Simulation summary

Crystal & Symmetry & Functional & Opposite-spin valence band edge below the VBM [eV] & Energy of the other spin channel's band edge above the conduction band minimum [eV] \\
\hline
CeLi3S3 & R-3 & r2SCAN & 2.08 & 0.52 \\
CuAg5F8 & I-4 & r2SCAN+U & 0.29 & 0.92 \\
Bi3Ba10Sb3 & P-62m & r2SCAN+rVV10 & 0.10 & 0.19 \\
MnKRb2O4 & Imm2 & r2SCAN+U & 1.20 & 0.27 \\